First-principles data

rigid-ion Morse (force field) predicts that BaSr5O6 (space group No. 189) has a S-wave velocity of the polycrystalline material of 2.594 km/s and a Debye characteristic temperature from elastic data of 329.9 K.
HSE03 predicts that SrH2PbO2Cl2 (space group No. 8) has a S-wave velocity of the polycrystalline material of 1.560 km/s and a Debye characteristic temperature from elastic data of 197.4 K.
PET-OMat-S (machine-learned potential) gives Ti3Ru2PtFe3Al3 (space group No. 44) a S-wave velocity of the polycrystalline material of 3.562 km/s and a Debye characteristic temperature from elastic data of 497.4 K.
PET-OMat-S (machine-learned potential) gives Ti6Nb2MoNi3 (space group No. 65) a S-wave velocity of the polycrystalline material of 1.855 km/s and a Debye characteristic temperature from elastic data of 252.7 K.
DFT (PBEsol) predicts that HgBi2F8 (space group C2/m) has a S-wave velocity of the polycrystalline material of 1.560 km/s and a Debye characteristic temperature from elastic data of 208.1 K.
HSE06 hybrid DFT gives LaMgZn2 (space group Amm2) a S-wave velocity of the polycrystalline material of 1.883 km/s and a Debye characteristic temperature from elastic data of 217.5 K.
AM05 predicts that Hf3ZrIr4As4 (space group No. 215) has a S-wave velocity of the polycrystalline material of 2.273 km/s and a Debye characteristic temperature from elastic data of 286.8 K.
DFT (PBEsol) predicts that Ca2Cl3F (space group No. 31) has a S-wave velocity of the polycrystalline material of 2.575 km/s and a Debye characteristic temperature from elastic data of 310.1 K.